Simulation summary

p(2×1)-O/Mo(110) (0.5 ML, threefold hollow), Ta atom (in Cl4Ta; bonded to 4 Cl, and to 2 O of the surface) of reacted TaCl5 (split into Cl4Ta (on Mo and O) and Cl (on Mo)), θ = 0.89 nm⁻²; RPBE ΔSCF on r2SCAN+rVV10 geometries (remark: not checked against measurements; other products may be lower; less sure for a transition metal in a compound); work-function-corrected Ta 4f7/2 binding energy shift vs. Ta with 5 bonded Cl neighbours in TaCl₅ vapour (Φ of the adsorbate-free surface added) -3.47 eV
Cu₂O(100) slab with 5.6 bridge-bonded OH per nm² (native Cu oxide model), reaction C3H9Si* + H2O → C3H10OSi + H* at a full inhibitor layer of (dimethylamino)trimethylsilane (bound by SiMe3(NMe2) + H* → SiC3H9* + C2H7N; 2.8 per nm²), 10 Pa gas pressure, 1.43 nm² cell; transition-state theory on r2SCAN+rVV10 (remark: this method missed its lab check on layers' densities and losses; with estimated vibrations); base-10 logarithm of the Arrhenius A factor for reaction from the adsorbed precursor state in s⁻¹ at 250 °C 15.2; log10 of the rate constant from the adsorbed state in s⁻¹ at 250 °C 1.4
amorphous Al2O3 with 7.2 OH per nm², F atom (bonded to Cl; one of 2 alike) of intact adsorbed ClF3, coverage 0.90 per nm²; HSE06 ΔSCF on r2SCAN+rVV10 geometries (remark: its lab check passed, but had no case like this; one small patch, and a learned potential made the glass; the surface is metastable, as it has a lower form; at best metastable, as a reacted form is lower; less sure, as electrons probably drifted into a level that the hole pulls down); F 1s binding energy (referenced to the vacuum level of the adsorbate-free surface, calibrated to one measured line) 690.90 eV
aqueous Si–N bond cleavage by HF₂⁻ at a SiF-NH corner site of the Si₄(NH)₆ cage model of silicon nitride (other corners H-terminated), 3 additional explicit water molecules, 1 M etchant, associative mechanism; LC-ωPBE-D3(BJ)/SMD//B3LYP-D4 (remark: this method missed its lab check; ωB97M-V's Si-N barriers are far below those from measured etch rates); Δ‡G at 25 °C (greatest increase from the reactants or any preceding local minimum) 35.5 kJ mol⁻¹; log10 of the Eyring rate constant per bond (s⁻¹) at 25 °C and 1 M etchant 6.6